DFT results

formula & system & theory & remark & result \\
\hline
P-doped silica glass (PSG, atomic P/Si = 1/8, Si$_{32}$P$_{4}$O$_{74}$ supercell) & reaction P-O + H2 → P-H + H-O of one molecule with one P-O bond, at one 1.55 Å bond picked for a low transition state, with the attacked P bonded to 4 O, and the leaving O to 1 P and 1 Si at an angle of 147° to the bond, before the molecule comes & r2SCAN+rVV10 & the glass is a bond-switching model & net atomic charge on the attacked P (Bader) 3.77 e; Bader charge on the leaving O atom -1.60 e \\
borophosphosilicate glass with three B and two P to 14 Si (modelled as Si28B6P4O75) & reaction P-O + NH3 → P-NH2 + H-O of one molecule with one P-O bond, at one 1.57 Å bond picked as typical, with the attacked P bonded to 4 O, and the leaving O to 1 P and 1 Si at an angle of 138° to the bond, in the product & r2SCAN+rVV10 & the glass is a bond-switching model & net atomic charge on the attacked P (Bader) 3.71 e; Bader charge on the leaving O atom -1.51 e; atoms-in-molecules (AIM) net charge of the molecule's nitrogen -1.69 e; Bader effective charge of the H atom that undergoes transfer 0.68 e \\